Compound; Case; Theory; Remark; C_Q (e²qQ/h) of ⁶⁷Zn [MHz]
a-InGaZnO₄ obtained at a quenching rate of 270 K ps⁻¹; Zn atom (bonded to 4 O at 1.91 to 2.25 Å), quenched structure 7, no defects; LAK on r²SCAN geometries; "such values missed their lab check; a learned potential made the glass"; -28.3